First-principles data

formula	symmetry	theory	result
anti-Th3P4-type La$_{4}$Sb$_{3}$	-	r2SCAN+rVV10	ε″ (interband, 3 eV) 10; ε″ (interband, 5 eV) 9.1
Ti$_{6}$CBi	R$\bar{3}$m, No. 166	r2SCAN meta-GGA	⟨ε$_{2}$^inter⟩ (800–2500 nm) 29
BiLa$_{2}$Cs$_{3}$Se$_{6}$	C2/m, No. 12	r2SCAN+rVV10 shifted to the HSE06 gap	n(589 nm, E ⊥ ab) 2.50; refractive index at 589 nm for light polarized along b 2.68; refractive index along the a axis at 589 nm 2.69
SrFrSb	P4/nmm, No. 129	r2SCAN+rVV10	in-plane (ab) electron effective mass 0.20 m_0; m$_{e}$* along c 0.23 m_0